Simulation summary

Formula  Symmetry  System  Method  Remark  Result
MoVSe4  #51  -  r2SCAN  -  density of states N(E) averaged over approximately EF ± 0.4 eV 0.558 states/eV per atom
Ni7Zn3  #12  Al_Ni defect (site 2 of 4), 14.3% Al-doped  WC  -  density of states N(E) averaged over approximately EF ± 0.4 eV 0.872 states/eV per atom; M_tot per cell 0.000 μB; largest atomic spin magnetic moment 0.000 μB
ZrSnTe2S2  -  isolated sheet  LDA  -  density of states N(E) averaged over approximately EF ± 0.4 eV 0.284 states/eV per atom
Ba5Ga  #123  Eu_Ba defect (site 2 of 3), 1-in-20 replacement  PBEsol  -  density of states N(E) averaged over approximately EF ± 0.4 eV 1.495 states/eV per atom; spin polarization P close to the Fermi level 10.92 %; M_tot per cell 9.466 μB; largest atomic spin magnetic moment 6.906 μB
La2Zn3InAl4  P-4m2  -  LDA  -  density of states N(E) averaged over approximately EF ± 0.4 eV 0.252 states/eV per atom
Ru6Al5P  #71  -  HSE06  -  density of states N(E) averaged over approximately EF ± 0.4 eV 0.414 states/eV per atom
Nb2Mo3  #166  Va_Mo^0 defect (next to 4 Mo and 4 Nb), calculated in a cell of 35 atoms  optPBE-vdW  -  density of states N(E) averaged over approximately EF ± 0.4 eV 0.708 states/eV per atom
YCuIn5  #123  In_Y^0 defect, calculated in a cell of 28 atoms  PBEsol  -  density of states N(E) averaged over approximately EF ± 0.4 eV 0.438 states/eV per atom
Ba3UFeSe6  #167  -  LDA  not the ground state  density of states N(E) averaged over approximately EF ± 0.4 eV 0.992 states/eV per atom; spin polarization P close to the Fermi level 34.34 %; largest atomic spin magnetic moment 2.769 μB
rock-salt CrN  Fm-3m  In substituting for Cr, 1 in 16  r2SCAN  not the ground state  density of states N(E) averaged over approximately EF ± 0.4 eV 0.454 states/eV per atom; spin polarization P close to the Fermi level 70.44 %; largest atomic spin magnetic moment 2.774 μB
MgCu5  #191  Va_Cu^0 defect (8-fold site), calculated in a cell of 36 atoms  r2SCAN+rVV10  -  density of states N(E) averaged over approximately EF ± 0.4 eV 0.331 states/eV per atom
TaRhCu2  #119  Va_Cu^0 defect (site 1 of 2), calculated in a cell of 36 atoms  r2SCAN+SOC  -  density of states N(E) averaged over approximately EF ± 0.4 eV 0.477 states/eV per atom
MgTiPdIn  #99  Va_In^0 defect, calculated in a cell of 32 atoms  r2SCAN  -  density of states N(E) averaged over approximately EF ± 0.4 eV 0.778 states/eV per atom
MgTaIr2  #123  Va_Ir^0 defect, calculated in a cell of 32 atoms  r2SCAN  -  density of states N(E) averaged over approximately EF ± 0.4 eV 0.527 states/eV per atom
MgAu7Al2  #69  Ag_Au defect (11-fold site), 1-in-21 replacement  OFR2  -  density of states N(E) averaged over approximately EF ± 0.4 eV 0.293 states/eV per atom
Li2BaCd2Si2  #12  -  PBEsol  -  density of states N(E) averaged over approximately EF ± 0.4 eV 0.259 states/eV per atom
Ba6PdN  #148  As_N defect, 1-in-4 replacement  HSEsol  -  density of states N(E) averaged over approximately EF ± 0.4 eV 0.812 states/eV per atom
ordered Ta0.6Nb0.4  #139  -  r2SCAN  -  density of states N(E) averaged over approximately EF ± 0.4 eV 1.323 states/eV per atom
Ca3Pt2Ga9  #12  -  rev-vdW-DF2  -  density of states N(E) averaged over approximately EF ± 0.4 eV 0.327 states/eV per atom
In6N2P3Sb  #6  -  HSEsol  -  density of states N(E) averaged over approximately EF ± 0.4 eV 0.071 states/eV per atom
Ba6AgN  #148  B_i^0 defect, calculated in a cell of 32 atoms  r2SCAN  -  density of states N(E) averaged over approximately EF ± 0.4 eV 1.049 states/eV per atom
Ti2SiN  #194  Bi_Si defect, 1-in-8 replacement  PBEsol  -  density of states N(E) averaged over approximately EF ± 0.4 eV 0.510 states/eV per atom
PtZn3  #221  -  optB86b-vdW  -  density of states N(E) averaged over approximately EF ± 0.4 eV 0.295 states/eV per atom
BaLaSb  I4/mmm  neutral La interstitial, 30-atom cell  r2SCAN+SOC  -  density of states N(E) averaged over approximately EF ± 0.4 eV 0.989 states/eV per atom
ordered TiPtSe3.5Te0.5  #6  Ga_Pt defect (next to 5 Se and 1 Te), 1-in-4 replacement  r2SCAN+rVV10  -  density of states N(E) averaged over approximately EF ± 0.4 eV 0.412 states/eV per atom
Mg3La4  #65  Al_Mg defect, 1-in-12 replacement  LDA  -  density of states N(E) averaged over approximately EF ± 0.4 eV 1.307 states/eV per atom
Ca2PtPd3Si4  #21  Al_Si defect (site 3 of 3), 1-in-12 replacement  HSE06  -  density of states N(E) averaged over approximately EF ± 0.4 eV 0.344 states/eV per atom
PtPd2Ni5Ge8  #6  -  WC  -  density of states N(E) averaged over approximately EF ± 0.4 eV 0.324 states/eV per atom
Pd8AuIn2  #71  -  BLYP  -  density of states N(E) averaged over approximately EF ± 0.4 eV 0.573 states/eV per atom
ZrTiPt2Pd4  P4/mmm  -  r2SCAN  doubtful: the average over energy may be far from the value at the Fermi level itself, and can even change the other way  density of states N(E) averaged over approximately EF ± 0.4 eV 0.500 states/eV per atom
Sc2AuAg3  #99  -  r2SCAN+SOC  -  density of states N(E) averaged over approximately EF ± 0.4 eV 0.372 states/eV per atom
Nb6BiSb  Pm-3  -  PBEsol  -  density of states N(E) averaged over approximately EF ± 0.4 eV 0.680 states/eV per atom; ΔE_mix vs. Pm-3n Nb3Bi and Pm-3n Nb3Sb 3.170 meV atom⁻¹